Calculated properties

Crystal & Symmetry & Method & Formation energy per atom [eV per atom] \\
\hline
Hf4NiCu & P4/mmm & r²SCAN & -0.22 \\
Ag2HgSnSe4 & I-42m & HSE & -0.34 \\
HfV$_2$CN$_2$ & I4mm & r²SCAN+D3(BJ)+SOC & -1.22 \\
Sr2Ir & Fm-3m & GGA-PBEsol & -0.02 \\